LDA gives Sb on the Se site (Sb_Se) in Hf2ZrS5Se (P3m1, #156) (on 1 of 4 sublattice sites) (remark: doubtful: the moment doesn't fit the electron count, so bands are partly filled on this k-mesh) a net spin moment of the cell of 0.556 μB and a largest spin moment on one atom of 0.104 μB.

r²SCAN predicts that Pb on the Al site (Pb_Al) in Al4As3P (P-43m, #215) (on 1 of 16 sublattice sites) has a net spin moment of the cell of 0.925 μB and a largest spin moment on one atom of 0.102 μB.

GGA-PBE gives a neutral Sb-on-Co antisite in half-Heusler ZrCoSb (F-43m) (24-atom cell) (remark: doubtful: the moment doesn't fit the electron count, so bands are partly filled on this k-mesh) a net spin moment of the cell of 0.646 μB and a largest spin moment on one atom of 0.092 μB.

r²SCAN gives As substituting for O in SrCaO2 (R-3m) (1 in 14) a net spin moment of the cell of 0.999 μB and a largest spin moment on one atom of 0.355 μB.

LDA predicts that Hg on the Al site (Hg_Al) (site 4 of 6) in GaAl6N7 (R3m, #160) (16.7% Hg-doped) has a net spin moment of the cell of 0.900 μB and a largest spin moment on one atom of 0.736 μB.

RPBE gives Y substituting for Ca in SrCaF4 (P4/mmm) (1 in 4) a net spin moment of the cell of 0.926 μB and a largest spin moment on one atom of 0.381 μB.

revTPSS gives S on the Cl site (S_Cl) in YOCl (P4/nmm, #129) ((001)-oriented, in-plane biaxial strain of -1.5%, 1 of 8 sites doped) a net spin moment of the cell of 1 μB and a largest spin moment on one atom of 0.432 μB.

mBJ predicts that As on the S site (As_S) (next to 2 Pt and 1 Sn) in SnPtS4 (C2/m, #12) (on 1 of 24 sublattice sites) has a net spin moment of the cell of 1 μB and a largest spin moment on one atom of 0.284 μB.

GGA-PBEsol gives a neutral Ga-on-N antisite (site 1 of 6) in InGa2N3 (P3m1) (36-atom cell) (remark: doubtful) a net spin moment of the cell of 0.375 μB and a largest spin moment on one atom of 0.039 μB.

GGA-PBE gives a neutral missing N atom (v_N) (site 2 of 4) in Sn2Ge3SiN8 (C2, #5) (28 atoms/cell) (remark: doubtful: the moment doesn't fit the electron count, so bands are partly filled on this k-mesh) a net spin moment of the cell of 0.844 μB and a largest spin moment on one atom of 0.159 μB.

GGA-PBE predicts that N on the O site (N_O) in ReO3-type WO3 (on 1 of 24 sublattice sites) has a net spin moment of the cell of 1 μB and a largest spin moment on one atom of 0.498 μB.

LDA gives I substituting for Se (site 5 of 7) in Al8Se7S (Pm) (1 in 14) (remark: doubtful: the moment doesn't fit the electron count, so bands are partly filled on this k-mesh) a net spin moment of the cell of 0.778 μB and a largest spin moment on one atom of 0.041 μB.

GGA-PBE predicts that Bi on the Ni site (Bi_Ni) in NiS (R-3m, #166) (on 1 of 14 sublattice sites) has a net spin moment of the cell of 0.003 μB and a largest spin moment on one atom of 0.000 μB.

r²SCAN predicts that Cd substituting for Ga in GaAl3O6 (R3) (1 in 4) has a net spin moment of the cell of 1 μB and a largest spin moment on one atom of 0.116 μB.

GGA-PBE predicts that a neutral missing As atom (v_As) in zincblende InAs (F-43m, #216) (32 atoms/cell) (remark: doubtful) has a net spin moment of the cell of 0.346 μB and a largest spin moment on one atom of 0.013 μB.

r²SCAN gives N on the O site (N_O) in NaReO4 (I41/a, #88) (6.25% N-doped) a net spin moment of the cell of 1 μB.